copper indium aluminum selenide (Cu₂InAlSe₄) (space group I4̄) (biaxial ε∥ = +1.5%, (001) plane) was studied in r2SCAN meta-GGA (remark: without LO-TO splitting), where its maximum zone-center phonon frequency (no LO-TO splitting) equals 341 cm^-1.
ordered Hf₀.₅Ti₀.₅Se₂ (space group Pmn2₁) was studied in PET-OMat-S (machine-learned potential), where its maximum phonon frequency at Γ (simulation cell) equals 280.0 cm^-1.